Calculated properties

Pm-3m K3OI(100) on I4/mmm Sr4As2O(001) / r2SCAN+rVV10 / ideal work of separation (W$_{sep}$) 0.971 J/m^2 / shortest interatomic distance across the interface 2.31 Å / interfacial dipole -1.95 eV